Calculated properties

Cr4ZnC2P (space group P-6m2), (11-20) surface, 5.7 Å film by DFT-PBEsol → work function 4.4 eV
Mg-Hf-Cu-Zn compound MgHfCuZn (space group F-43m), (110) face, 6.7 Å film by DFT-PBEsol → work function 4.3 eV
Co-Ni compound Co2Ni, thin film exposing the (001) face, about 10 Å thick ({100} on the underlying cubic axes), with Rh for the outermost Co by DFT-r2SCAN → work function 4.8 eV
WB4 (space group P63/mmc), (10-10) surface, 7.6 Å film by DFT-r2SCAN → work function 5.3 eV
Lu-Ni compound LuNi, thin film exposing the (010) face, about 8 Å thick by BEEF-vdW → work function 3.8 eV
Ag-Cu compound Ag7Cu2 (space group P-1), (100) face, 19.2 Å film by DFT-r2SCAN (remark: doubtful: a label or description may not fit the structure that was computed) → work function 4.1 eV
C40 NbSi2, (0001) face, 8.8 Å film by DFT (LDA) → work function 4.2 eV; vs expt.: NbSi2 (P6222): work function 4.19 eV (298 K)
Zr-Nb-Mo compound ZrNb2Mo (space group P4/mmm), (110) face, 9.1 Å film by DFT-r2SCAN → work function 4.3 eV
lanthanum iridium germanide (LaIr2Ge2) (space group P4/nmm), (100) face, 8.5 Å film by DFT-PBEsol → work function 4.1 eV
Sc-Ru-Cu compound Sc3Ru2Cu (space group P4/mmm), (110) face, 6.8 Å film by r²SCAN+rVV10 → work function 4.2 eV
zirconium molybdenum silicide (ZrMoSi) (space group Pnma), (001) face, 16.3 Å film by DFT-PBEsol → work function 4.2 eV
arsenopyrite-type RhSb2, (001) face, 12.0 Å film by DFT-HSE06 → work function 4.6 eV